Computed values

reaction of gaseous Co(CO)4 with 2 SiH3N(CH3)2(g) to give solid CoSi2, 2 CH3NCH2(g), 4 CO(g) and 4 H2(g)
functional: rev-vdW-DF2
remark: this method missed its lab check, putting depositions too far uphill
ΔE_elec of reaction: 3.54 eV
free energy change of the reaction at 200 °C, 1 bar of each gas: -1.25 eV
free energy change of the reaction at 300 °C, 1 bar of each gas: -2.11 eV
free energy change of the reaction at 400 °C, 1 bar of each gas: -2.97 eV

elementary step NH3* + F* → NH2* + HF* on Ru(0001)
functional: RPBE//rev-vdW-DF2
remark: a lower minimum lies just before the saddle
reaction barrier referenced to the separately adsorbed reactants: 0.83 eV

Ni5Ga3 [Cmmm], r2SCAN structure, axes c < a < b
functional: r2SCAN + Boltzmann transport with a constant mean free path
remark: not checked against measurements
transverse orbital magnetoresistance Δρ/ρ at Bλ = 100 T nm (averaged over three axes): 1.3 %
transverse orbital magnetoresistance Δρ/ρ at Bλ = 1000 T nm (averaged over three axes): 29 %
longitudinal orbital magnetoresistance Δρ/ρ at Bℓ = 100 T nm, averaged over three axes: 0.48 %
longitudinal orbital magnetoresistance Δρ/ρ at Bℓ = 1000 T nm, averaged over three axes: 12 %

bare TiN(100) versus amorphous SiO2 with 4.1 OH per nm², initial uptake of tricarbonyl(1,3-cyclohexadiene)ruthenium after the inhibitor acetylacetone (enol) (100 Pa; a layer with a one-molecule gap in each cell wherever it stays), precursor at 10 Pa
functional: transition-state theory on optB88-vdW//r2SCAN+rVV10 (no better than guessing on published processes)
remark: r2SCAN+rVV10 missed its lab check on sticking probabilities; first steps on ideal surfaces, not a film's selectivity; one patch of a glass that a learned potential made; the limits are for a further step that takes 1 s or no time; the slab has a lower form; this approach missed its lab check on selectivity; uptake on SiO2 may be too low; uptake on TiN(100) may be too low
lower-bound estimate of the decadic logarithm of the uptake-rate ratio of TiN(100) to SiO2 at 150 °C: -22.6
lower-bound estimate of the decadic logarithm of the uptake-rate ratio of TiN(100) to SiO2 at 250 °C: -18.3
lower-bound estimate of the decadic logarithm of the uptake-rate ratio of TiN(100) to SiO2 at 350 °C: -15.4
upper limit of lg(R_TiN(100)/R_SiO2) at T = 150 °C: -14.1
upper limit of lg(R_TiN(100)/R_SiO2) at T = 250 °C: -9.9
upper limit of lg(R_TiN(100)/R_SiO2) at T = 350 °C: -8.5

OH-terminated α-cristobalite SiO2(101) bearing 4.9 single Si–OH groups per square nanometer, C atom (in C8H8O2Ru; bonded to 2 H and 2 C; one of 2 alike) of the adsorbed product of the step Ru(chd)(CO)3 → Ru(chd)(CO)2* + CO (chd = 1,3-cyclohexadiene), coverage 0.61 × 10¹⁴ cm⁻²
functional: r2SCAN ΔSCF on r2SCAN+rVV10 geometries
remark: not checked against measurements; the product may have lower forms
core-level C 1s binding-energy shift (relative to C bonded to 2 H and 2 C in gaseous Ru(chd)(CO)3): -0.56 eV
initial-state part of the C 1s shift (relative to C bonded to 2 H and 2 C in gaseous Ru(chd)(CO)3): -0.04 eV
final-state (screening) part of the C 1s shift (relative to C bonded to 2 H and 2 C in gaseous Ru(chd)(CO)3): -0.52 eV

polar orthorhombic (Pca21) ZrO2 with Sr on 3.12% of the cation sites and Mo on 3.12% of the cation sites, stress-free, one quasi-random Zr30SrMoO64 cell
functional: r2SCAN+rVV10
mean Bader net atomic charge on strontium: 1.59 e
mean Bader net atomic charge on zirconium: 2.69 e
mean Bader net atomic charge on molybdenum: 2.85 e
mean Bader net atomic charge on oxygen: -1.33 e

gas-phase reaction PEt3 + H2O → PEt2(OH) + C2H6
functional: ωB97M(2)//PBE0-D3(BJ)
remark: not checked against measurements
enthalpy change of the reaction at 298 K: -39.1 kJ mol⁻¹

NH2 on CsCl-type RuSi(110) with mixed Ru/Si termination, slab area 0.97 × 10⁻¹⁴ cm² per cell
functional: r2SCAN+rVV10//rev-vdW-DF2
remark: not checked against measurements
E_form per adsorbate (mean, 1.0 nm⁻², reference states NH3(g), H2(g)): -0.32 eV
E_form per adsorbate (mean, 4.1 nm⁻², reference states NH3(g), H2(g)): -0.27 eV
E_form per adsorbate (mean, 6.2 nm⁻², reference states NH3(g), H2(g)): -0.20 eV
E_form per adsorbate (mean, 8.2 nm⁻², reference states NH3(g), H2(g)): -0.13 eV
E_form per adsorbate (mean, 10.3 nm⁻², reference states NH3(g), H2(g)): -0.10 eV
E_form per adsorbate (mean, 12.3 nm⁻², reference states NH3(g), H2(g)): -0.03 eV

AsI2 + O channel of gas-phase AsOI2 dissociation
functional: r2SCAN-D4//ωB97X-D3(BJ)
remark: not checked against measurements
0 K bond dissociation energy: 3.66 eV

gas-phase reaction HfF2Cl2 → HfF2Cl + Cl
functional: a collision-limit estimate on ωB97M-V//PBE0-D3(BJ)
remark: not checked against measurements
log₁₀ of the upper-bound high-pressure-limit rate coefficient in s⁻¹ at 200 °C: -39.2
log₁₀ of the upper-bound high-pressure-limit rate coefficient in s⁻¹ at 300 °C: -29.4
log₁₀ of the upper-bound high-pressure-limit rate coefficient in s⁻¹ at 400 °C: -22.6

interstitial Si in amorphous Ta50C25N25, inserted into the largest voids, then relaxed, average over sites
functional: PBEsol on r2SCAN geometries
remark: not checked against measurements; a learned potential made the glass; the glass settled further at some sites
solution energy relative to bulk Si: 0.24 eV

MoO2Br2(ads) → MoOBr2(ads) + O(ads) on Mo(110) at a C2H5 precoverage of 3.6 nm⁻², slab area 1.12 × 10⁻¹⁴ cm² per cell
functional: optB88-vdW//rev-vdW-DF2
remark: the same calculation in rev-vdW-DF2 missed its lab check on clean surfaces' barriers; the layer rearranges into a higher form than its reference, and a lower one may exist
E_TS − E(gas-phase reactant): -4.79 eV
transition-state destabilization relative to the clean surface, both energies referenced to the gas (positive = less stable): 0.24 eV

(010) 180° DW in polar Pca21-phase ZrO2, with the tetragonal pattern reversed and the polar layers shifted by half a cell, strained across the polar axis by 0% along a and -3% along b
functional: HSE06 on r2SCAN+rVV10 geometries
remark: not checked against measurements
theoretical band-gap energy (of a single domain, on the supercell's k-mesh): 5.45 eV
theoretical band-gap energy (with the walls, on the supercell's k-mesh): 5.29 eV
ΔE_v (relative to single domain): 0.13 eV
conduction band edge relative to a single domain's: -0.03 eV

amorphous Si3N4 with NH2 and NH surface densities of 4.3 and 4.3 nm⁻², etch step (*N)3Si(NH2) + HF(g) → (*N)2SiF(NH2) + *NH (HF breaking the Si-N back bond, with a neighbouring group of the surface as the proton's relay), at the Si atom initially coordinated to four N atoms at 1.72, 1.75, 1.77 and 1.77 Å, breaking the 1.77 Å bond, 1.16 nm² supercell
functional: r2SCAN+rVV10
remark: one patch of a glass that a learned potential made; one site of one small amorphous model; the surface is metastable, as it has a lower form
highest occupied level of the slab relative to the vacuum level before reaction: -4.52 eV
lowest unoccupied level of the slab relative to the vacuum level before reaction: -0.78 eV

W [Im-3m, No. 229], N in an interstitial position, N2 partial pressure of 1 bar, provided no compound precipitates
functional: r2SCAN+rVV10 on rescaled r2SCAN geometries
remark: the same calculation in r2SCAN missed its lab check on heats of solution
common logarithm of the equilibrium N-to-host atom ratio in solid solution at 100 °C: -22.8
common logarithm of the equilibrium N-to-host atom ratio in solid solution at 400 °C: -14.4
common logarithm of the equilibrium N-to-host atom ratio in solid solution at 800 °C: -10.4

H-terminated Si(110) surface, one H atop each top Si atom, after Cl substitution of 2.4 H nm⁻², removal of one surface atom as SiCl(g), periodic surface cell, 1.25 nm² in area
functional: HSE06//r2SCAN+rVV10
remark: not checked against measurements; an upper bound
removal energy at the easiest site found, with any ligands taken from the surface: 5.46 eV

amorphous HfO2 with 6.7 OH per nm², reaction O-[C4H12NSi]* + HfCpCl3 → O-Hf(C5H5)Cl2* + [C4H12NSi]Cl (HfCpCl3 = trichloro(cyclopentadienyl)hafnium) at a full inhibitor layer of bis(dimethylamino)dimethylsilane (bound by SiMe2(NMe2)2 + H* → SiC4H12N* + C2H7N; 1.7 per nm²), 1.19 nm² cell
functional: ωB97M-V//r2SCAN+rVV10
remark: not checked against measurements; an unconfirmed saddle; one patch of a glass that a learned potential made
transition-state level, with the zero of energy at the separated reactants: 1.31 eV
ΔE‡ (from the adsorbed state): 1.96 eV

gaseous SeCl2
functional: PBE0-D3(BJ)
distance from the central Se to the ligand Cl atom: 2.145 Å
IAO charge on the central Se: 0.38 e
central-atom Se charge from Bader charge analysis: 0.64 e

a-InGaZnO (In:Ga:Zn = 1:4:1), Ga atom (neighbours O at 1.86, 1.87, 2.00 and 2.09 Å; nearest metal Ga at 3.01 Å; 1.81 Å from the defect) with the most spin in its sphere at an O vacancy (charge +1; the missing O was bonded to 3 Ga; nearest metals Ga at 1.8 Å, Ga at 2.0 Å, Ga at 2.2 Å, Ga at 3.1 Å and Zn at 3.1 Å)
functional: r2SCAN
remark: not checked against measurements; a learned potential made the glass; it may ionize in a larger cell; this method's Ga and In couplings were 30 to 70% too small in two measured radicals; the isotropic part lacks core polarization; this form is never the stable one in HSE06
⁶⁹Ga isotropic HFC constant: 2323 MHz
⁶⁹Ga principal hyperfine coupling (smallest in magnitude): 2273 MHz
⁶⁹Ga hyperfine tensor eigenvalue of second-largest magnitude: 2276 MHz
largest-magnitude principal value of the ⁶⁹Ga hyperfine tensor: 2419 MHz

isolated system of one neutral selenium atom and one neutral cadmium atom, lowest-energy electronic solution found, classical scattering integral over the repulsive part of the pair potential, Cd impact on Se at rest, energy as E_lab
functional: scalar-relativistic r2SCAN
remark: not checked against measurements
nuclear stopping cross-section ε_n at an incident energy of 242 eV: 536 eV Å²
nuclear stopping cross-section ε_n at an incident energy of 727 eV: 1040 eV Å²
nuclear stopping cross-section ε_n at an incident energy of 2423 eV: 1960 eV Å²
nuclear stopping cross-section ε_n at an incident energy of 7270 eV: 3060 eV Å²

Si dangling bond (backed by three N) with P in place of the Si near the interface of Si3N4 on the polar faces of GaN, amorphous Si3N4 on GaN(000-1) (N face), interface no. 2, 1.0 Å from the interface into the Si3N4
functional: TASK
remark: one site in one model; shallow levels aren't counted; a nearby site is lower; a lower state of another sort isn't counted
most stable defect charge state with the Fermi energy at the valence-band maximum of GaN: 2 e
stable charge state at the CBM of GaN: -1 e

silicon-doped tetragonal-phase ZrO2 (P42/nmc), doping level 6.25% of cation sites, in-plane cell vectors of the polar phase's (001) plane scaled by +2% biaxial strain, own orientation of lowest energy, one special quasi-random Zr30Si2O64 cell
functional: r2SCAN+rVV10
remark: this method missed its lab check; the tetragonal cell is distorted, and is tetragonal only on average
energy relative to the monoclinic film: 18.4 meV per formula unit

adsorbed CH3C(CH2)(CH3)N on Si-terminated Mo3Si(110)
functional: rev-vdW-DF2
remark: this method missed its lab check
formation energy relative to CH4(g), NH3(g) and H2(g): 2.17 eV

glassy InGaZnO4, O atom (bonded to 1 Ga and 2 Zn; to 1 In, 1 Ga and 1 Zn without the defect; 2.91 Å from the defect) at an O vacancy holding one H (charge -1; as H on metal; the missing O was bonded to 1 Ga and 2 Zn; nearest metals Ga at 1.8 Å, Zn at 2.1 Å, In at 2.5 Å, Zn at 3.0 Å and Zn at 3.4 Å)
functional: r2SCAN
remark: not checked against measurements; a learned potential made the glass; metals trap two of the electrons, and in HSE06 such forms are almost never as stable as charge +1; includes a lasting rearrangement of the glass; without the cell's charged background, about 0.2 eV higher per unit of positive charge; with the core hole its sign may differ
initial-state oxygen 1s core-electron binding energy minus its mean value in the film without defects: -0.45 eV
initial-state chemical shift of the O 1s XPS binding energy from the same atom's defect-free value: -0.72 eV